DFT results

Q: What does DFT (r2SCAN) give for NiAgCu12Ge2 (Imm2) (-1.2% biaxial strain in the (001) plane)?
A: The density of states within about 0.4 eV of the Fermi level is 0.320 states/eV per atom, the energy relative to the unstrained cell is 2.786 meV/atom and the mean in-plane stress, positive in tension is -2.908 GPa.

Q: What does hybrid DFT (HSE06) give for cubic AlAuPdHf (F-43m, cubic)?
A: The bulk modulus is 160 GPa.

Q: What does MACE-MPA-0 (machine-learned potential) give for Pd7Al (I4/mmm)?
A: The volume is 15 Å³/atom.

Q: What does MACE-MPA-0 (machine-learned potential) give for monoclinic PtPd₂ZrSi₄ (Pm, monoclinic)?
A: The shear modulus (Hill average) is 43.07 GPa, the Young's modulus (Hill average) is 115.6 GPa, the Poisson's ratio (Hill average) is 0.342, the longitudinal speed of sound in a polycrystal is 4.722 km/s, the transverse speed of sound in a polycrystal is 2.314 km/s and the elastic Debye temperature is 308.5 K.

Task: estimate the AM05 result for cubic MnSTe (F-43m, cubic).
Answer: volume 18 Å³/atom

Task: estimate the r2SCAN+D3(BJ)-ATM result for triclinic C₁₄H₁₄N₄Se₆ (P-1, triclinic).
Answer: volume 11 Å³/atom

Task: estimate the DFT (r2SCAN) result for rhombohedral AlRh₃La₂ (R-3m, rhombohedral).
Answer: bulk modulus 117 GPa

Task: estimate the r2SCAN+rVV10 result for cubic AuCr₃ (Pm-3n, cubic) (cell parameters taken from V₃Au) (remark: doubtful).
Answer: spin polarisation near the Fermi level -3.87 %

Task: estimate the DFT (r2SCAN) result for tetragonal Al₂CoIr₂FeZr₂ (P-4m2, tetragonal) (uniaxial strain ε = +1.5% along [001]) (remark: doubtful: the cells may be in different spin or electronic states, so their differences needn't come from the stated change).
Answer: magnetic moment 0.1 μB/atom

Q: What does hybrid DFT (HSE06) give for BaLuP2O8 (P-3m1) (-2% biaxial strain in the (0001) plane)?
A: The volume is 16 Å³/atom.

Task: estimate the DFT (r2SCAN) result for tetragonal Ge₈S₃Se₄Te (P4/mmm, tetragonal).
Answer: formation energy -0.1 eV/atom

Task: estimate the DFT (PBEsol) result for hexagonal AlPtZr (P-62m, hexagonal) (uniaxial strain ε = -1% along [1-100]).
Answer: volume 17 Å³/atom

Q: What does DFT (r2SCAN) give for monoclinic In₂Zn₂As₂SeS (Pm, monoclinic) (applied [100]–[010] shear of +3.38%)?
A: The onset of strong absorption (10 per μm) is 2.394 eV, the reflectance at 589 nm is 28.55 %, the refractive index at 589 nm is 3.272, the extinction coefficient at 589 nm is 0.257, the refractive index at 193 nm is 1.756 and the extinction coefficient at 193 nm is 2.222.

Task: estimate the hybrid DFT (HSE06) result for hexagonal Ni₃Co (P-6m2, hexagonal) (+1.5% isotropic strain within the (0001) plane) (remark: doubtful: the average over energy may be far from the value at the Fermi level itself, and can even change the other way).
Answer: density of states within about 0.2 eV of the Fermi level 0.464 states/eV per atom

Q: What does PBE0 give for tetragonal Mg₄HgS₅ (I-4, tetragonal)?
A: The calculated band gap is 4.1 eV.

Task: estimate the EAM (force field) result for CoPdTi2 (Pm) (remark: doubtful: it relaxed to a cell whose proportions differ from the given one's by over 8%; without LO-TO splitting).
Answer: highest zone-center phonon 282 cm-1

Task: estimate the DD-r2SCANH result for C5H13Cl3N2Cd (P21).
Answer: calculated smallest direct gap 7.936 eV

Task: estimate the PET-OMAD-S (machine-learned potential) result for Hf5WZn2 (I4/mmm) (remark: doubtful: the cell is unstable against strain in DFT).
Answer: elastic constant C11 177.9 GPa, elastic constant C12 75.07 GPa, elastic constant C13 108.7 GPa, elastic constant C33 113.3 GPa and elastic constant C44 72.40 GPa

Q: What does r2SCAN+rVV10 give for rhombohedral Ge₃Sc₂Se₃Te₃ (R3m, rhombohedral) (at a pressure of 2 GPa)?
A: The lattice constant a is 3.911 Å, the lattice constant c is 62.10 Å, the density is 5.617 g/cm³, the mean distance to the nearest neighbour is 2.700 Å, the shortest distance from Sc to its first shell of neighbours is 2.641 Å and the longest distance from Sc to its first shell of neighbours is 2.948 Å.

Q: What does DFT (r2SCAN) give for monoclinic Ti₃SrBa₂O₉ (Cm, monoclinic) (applied [001]–[100] shear of +3%)?
A: The calculated smallest direct gap is 2.830 eV.

Q: What does TPSSh give for trigonal Ba₃P₂O₂S₆ (P-3m1, trigonal)?
A: The calculated smallest direct gap is 2.984 eV.

Q: What does DFT (PBEsol) give for L12 SnNi₃ (uniaxial strain ε = -2.4% along [001]) (remark: doubtful: the average over energy may be far from the value at the Fermi level itself, and can even change the other way)?
A: The density of states within about 0.2 eV of the Fermi level is 0.667 states/eV per atom.

Q: What does DFT (PBEsol) give for orthorhombic AlGa₃Ta₄ (Pmm2, orthorhombic)?
A: The volume is 16 Å³/atom.

Q: What does DFT (PBEsol) give for tetragonal PtF₄ (I4₁md, tetragonal) (uniaxial strain ε = -0.75% along [110])?
A: The energy relative to the unstrained cell is -0.612 meV/atom and the uniaxial stress, positive in tension is 0.170 GPa.

Q: What does HSE03+SOC give for Cs2NaZnF6 (Fm-3m) (remark: doubtful: the average over energy may be far from the value at the Fermi level itself, and can even change the other way)?
A: The density of states within about 0.2 eV of the Fermi level is 0.873 states/eV per atom.

Q: What does r2SCAN+rVV10 give for monoclinic NbZrSe₃Te (Pm, monoclinic) (-1.5% isotropic strain within the (001) plane)?
A: The longest distance from Te to its first shell of neighbours is 2.882 Å and the strain normal to the (001) plane is 0.768 %.

Q: What does hybrid DFT (HSE06) give for triclinic GaCuClBr₃ (P1, triclinic)?
A: The calculated smallest direct gap is 3.498 eV.

Task: estimate the DFT (PBEsol) result for tetragonal ZrHfSc₆Mg₄ (I4/mmm, tetragonal) (+2% isotropic strain within the (001) plane).
Answer: volume 23 Å³/atom

Task: estimate the DD-RSH-CAM result for triclinic C₉H₇P₃ (P-1, triclinic).
Answer: calculated band gap 2.7 eV

Task: estimate the SCAN+rVV10 result for monoclinic SnGeO₃ (P2₁/m, monoclinic).
Answer: calculated smallest direct gap 2.337 eV

Task: estimate the hybrid DFT (HSE06) result for orthorhombic Ag₂Nb (Immm, orthorhombic) (remark: without LO-TO splitting).
Answer: highest zone-center phonon 173 cm-1

Q: What does DFT (PBEsol) give for tetragonal TiSnSe₄ (P-42c, tetragonal)?
A: The density of states within about 0.4 eV of the Fermi level is 0.258 states/eV per atom.